Calculated properties

According to r2SCAN, Eu₄N₂HBr in R3̄m has a volume-specific absorption cross-section σ_abs/V of a small sphere in H₂O (400–700 nm) of 7.5 μm²/μm³ and a volume-specific absorption cross-section σ_abs/V of a small sphere in H₂O (700–1350 nm) of 12 μm²/μm³.

According to r2SCAN, AlCsH₅As₃O₁₂ in Cc has a d_NN(H–O) of 0.98 Å, a d_NN(As–O) of 1.67 Å, a d_NN(Al–O) of 1.88 Å and a d_NN(Cs–O) of 3.08 Å.

At the GW (G0W0@r2SCAN) level, AuLiF₄ in C2/c shows a theoretical E_gap of 6.43 eV.

At the r2SCAN level, Zn₄LaSr in P6/mmm shows an unscreened plasma frequency of 4.02 eV, a v_F,rms of 3.87 ×10⁵ m/s, a ρ·λ of 13.8 ×10⁻¹⁶ Ω m², an ω_p,min of 2.81 eV, a maximum plasma energy ħω_p of 4.50 eV and a ρλ product along the best axis of 11.7 ×10⁻¹⁶ Ω m².

According to r2SCAN, Zn₂Ir in I4/mmm has a real permittivity ε′ at 633 nm of -1.8 and an ε_2 at 633 nm of 21.

At the r2SCAN level, MgSc2SnO6 in R3 shows an average electron effective mass of 0.61 m_e.

At the r2SCAN level, AuPd₈Fe₂ in C2/m shows a N_3d(E_F) of Fe in states/(eV·Fe atom) of 0.79, a N_4d(E_F) of Pd in states/(eV·Pd atom) of 0.46 and a N_5d(E_F) of Au in states/(eV·Au atom) of 0.20.

According to r2SCAN, PdCuBiS₃ in P2₁2₁2₁ has an absolute value of eQV_zz/h at the copper nucleus of 10.6 MHz and a position of the highest-frequency peak in the copper NQR spectrum of 5.39 MHz.

According to r2SCAN, Ta3V3C in Fd-3m has a N_5d(E_F) of Ta in states/(eV·Ta atom) of 0.60, a N_3d(E_F) of V in states/(eV·V atom) of 1.09 and a N_2p(E_F) of C in states/(eV·C atom) of 0.18.

According to r2SCAN+rVV10, B1 LaTe has an unscreened free-carrier plasma energy ħω_p of 5.04 eV, a lowest bulk plasmon energy of 10.29 eV, a solar absorptivity of the opaque material of 52 %, a visible light transmittance of a 10 nm film of 72 % and a mean interband ε″ (800–2500 nm) of 2.6.

According to r2SCAN+U, NpNaCsF₆ in P3̄1c has an E_form of -3.54 eV/atom.

At the r2SCAN level, TlZnSO₄Cl in P2₁/c shows a thallium electric field gradient (V_zz) of 5.24 ×10²¹ V/m², an EFG asymmetry (Tl) of 0.56, a zinc electric field gradient (V_zz) of -2.65 ×10²¹ V/m², an EFG asymmetry (Zn) of 0.90, an absolute value of eQV_zz/h at the zinc nucleus of 7.81 MHz and a position of the highest-frequency peak in the zinc NQR spectrum of 2.10 MHz.

According to r2SCAN, Sc2NiS in Cmcm has a Sc 3d electron count per atom (filled states) of 1.9, a Sc 3d-band center vs. E_F (occupied states) of -2.52 eV, a Ni 3d electron count per atom (filled states) of 8.9, a Ni 3d-band center vs. E_F (occupied states) of -2.03 eV, a S 3p electron count per atom (filled states) of 4.8 and a S 3p-band center vs. E_F (occupied states) of -5.31 eV.

At the HSE06 level, CuCa₂TeO₆ in P2₁/c shows a theoretical E_gap of 3.15 eV.

According to r2SCAN, Os₂Ho in P6₃/mmc has an ε_2^inter(0.5 eV) of 78, an ε_2^inter(0.75 eV) of 61, an ε_2^inter(1 eV) of 47, an ε_2^inter(1.25 eV) of 34, an ε_2^inter(1.5 eV) of 37 and an ε_2^inter(2 eV) of 35.

At the r2SCAN+rVV10 level, RuTlCsO₄ in I4̄ shows a net magnetization of 0.00 μB/atom.